Calculated properties

transition-state theory on optB88-vdW//r2SCAN+rVV10 (no better than guessing on published processes) predicts that the initial uptake of tricarbonyl(trimethylenemethane)ruthenium after the inhibitor hexanethiol (100 Pa; a full layer wherever it stays) on bare TiN(100) vs. amorphous SiO2 (4.1 OH nm⁻²) (precursor partial pressure 10 Pa) (remark: r2SCAN+rVV10 missed its lab check on sticking probabilities; first steps on ideal surfaces, not a film's selectivity; one patch of a glass that a learned potential made; the reference surface relaxed to a lower form; the slab has a lower form; this approach missed its lab check on selectivity; uptake on TiN(100) may be too low) has a log10 of the uptake rate on TiN(100) over that on SiO2 at 150 °C of -79.1.